Calculated properties

Formula & Symmetry & Functional & Heat of formation [eV/atom] \\
\hline
Cu$_2$ZnGaTe$_4$ & I-4, #82 & SevenNet-l3i5 (machine-learned potential) & -0.27 \\
Mg$_4$PtCu$_3$ & P4/mmm, #123 & DFT-PBEsol & -0.26 \\